{"compound": "[Pt(NH2OH)(H2O)3]²⁺(aq)", "system": "square planar, singlet, ligand bound by 1 amine N, protonated at O on N; ligand, in any protonation state: hydroxylamine", "method": "B3LYP-D4/C-PCM with no outer waters", "maximum harmonic vibrational wavenumber [cm-1]": 3767}
{"compound": "zircon (ZrSiO4)", "system": "Y-on-Zr substitution (Y(Zr)), charge-state-specific ground-state geometry", "method": "HSE06 hybrid DFT", "remark": "not checked against measurements", "trap level E_t − E_v (+1/0) [eV]": 0.08, "rate of change with pressure of E_T − E_V for the (+1/0) level [meV/GPa]": -4, "shift per unit pressure of the (+1/0) trap depth measured from the conduction band edge, E_C − E_T [meV/GPa]": 32}